At the PET-OMAD-S (machine-learned potential) level, PNO in P32 shows a total energy with respect to the I212121 structure of 24.30 meV/atom.